formula  case  method  v_L along c at constant D [km/s]
wurtzite Al0.67Sc0.33N with 8.33% Hf on the cation sublattice and 8.33% C on the anion sublattice  stress-free, one quasi-random Al28Sc16Hf4C4N44 cell  DFT (PBEsol)  7.38
wurtzite AlN with Mg and Hf substituting for 25% and 25% of all cations, respectively, and successively filling neighboring (0001) planes  stress-free, Al24Mg12Hf12N48 cell  r²SCAN+rVV10  7.04